Task: estimate the r2SCAN+rVV10 result for (cyclopentadienyl)tris(dimethylamido)zirconium adsorbed on a full inhibitor layer of butanethiol (bound by BuSH + OH* → C4H9S* + H2O; 3.3 per nm²) on amorphous HfO$_{2}$ surface bearing 6.7 OH groups per nm² (1.19 nm² cell) (remark: not checked against measurements; one patch of a glass that a learned potential made).
Answer: energy of molecular adsorption, with negative values meaning bound -0.81 eV

Q: What does transition-state theory on r2SCAN+rVV10 give for bis(ethylcyclopentadienyl)ruthenium adsorbed on a full inhibitor layer of pentanenitrile (bound by BuCN → C5H8N* + ½ H2; 2.8 per nm²), less one molecule per cell, on bare TiN(100) (1.78 nm² cell) (remark: not checked against measurements; its electronic state is in doubt; with estimated vibrations)?
A: The Arrhenius activation energy E$_{a}$,des for desorption of the intact molecule, T = 250 °C is 1.30 eV, the log10 A (s⁻¹), molecular desorption, 250 °C is 18.2, the common logarithm of k$_{des}$ in s⁻¹ for the molecularly adsorbed species leaving intact at 150 °C is 2.8, the common logarithm of k$_{des}$ in s⁻¹ for the molecularly adsorbed species leaving intact at 250 °C is 5.8 and the common logarithm of k$_{des}$ in s⁻¹ for the molecularly adsorbed species leaving intact at 350 °C is 7.8.

Q: What does transition-state theory on r2SCAN+rVV10 give for bis(cyclopentadienyl)cobalt adsorbed on a full inhibitor layer of aniline (bound by aniline → C6H6N* + ½ H2; 1.9 per nm²) on clean Ru(0001) (1.57 nm² cell, gas at 10 Pa) (remark: not checked against measurements; with estimated vibrations)?
A: The log10 of the equilibrium fractional coverage by the intact molecule at 250 °C, ignoring reactions is -3.7.

Task: estimate the transition-state theory on optB88-vdW//r2SCAN+rVV10 result for the reaction Co(C5H5)* + H2 → CoH* + CpH on amorphous SiO$_{2}$ surface with an OH density of 4.1 nm⁻² and chemisorbed O-Co(C$_{5}$H$_{5}$)* formed when cobaltocene reacts at O-H* and releases CpH (1.45 nm² cell, gas at 10 Pa) (remark: not checked against measurements; one patch of a glass that a learned potential made; the precursor's own reaction is doubtful; the slab has a lower form).
Answer: activation energy from the local Arrhenius slope for gaseous product desorption at 250 °C 2.38 eV and log10[k$_{des}$(product) (s⁻¹)] at 250 °C -4.3